Mg$_{3}$SeTe$_{2}$ in Imm2, no. 44, uniaxial strain ∥ [100]: +1.5%; PBEsol; ΔE vs. the undeformed cell 0.746 meV per atom; uniaxial stress (+ tensile, − compressive) 0.522 GPa
BiSbSeTe$_{2}$ in C2/m, no. 12, (100)-plane biaxial strain: -3%; PET-MAD-S 1.6+D3(BJ) (machine-learned potential); ΔE vs. the undeformed cell 11.09 meV per atom; mean in-plane normal stress in the tension-positive convention -1.912 GPa